Calculated properties

a-SiO2 with an OH site density of 4.1 sites/nm², reaction O-H* + Ru(tmm)(CO)3 → O-Ru(CO)3(tmm·H)* (Ru(tmm)(CO)3 = tricarbonyl(trimethylenemethane)ruthenium) at a full inhibitor layer of butylphosphonic acid (bound by BuPO3H2 + OH* → PC4H10O3* + H2O; 3.4 per nm²), less one molecule per cell,, 1.45 nm² cell, gas at 10 Pa by transition-state theory on optB88-vdW//r2SCAN+rVV10 (remark: not checked against measurements; one patch of a glass that a learned potential made; the product can fall back, so it assumes a further step that takes 1 s; the slab has a lower form; with estimated vibrations) -> log10 of the net rate per site in s⁻¹ at 150 °C, for this reaction in the absence of competing ones -13.2, log10 of the net rate per site in s⁻¹ at 250 °C, for this reaction in the absence of competing ones -13.4, log10 of the net rate per site in s⁻¹ at 350 °C, for this reaction in the absence of competing ones -13.6